| formula | case | functional | remark | formation enthalpy change of the defect in charge state 0 with uniaxial loading along [110] to +1% strain, preferred orientation [meV] |
|---|---|---|---|---|
| zinc-blende Si0.5Ge0.5 | Co_{Si}, chemically ordered alloy, most stable configuration at every charge state | HSE06 | it may have changed its form; not checked against measurements | -55 |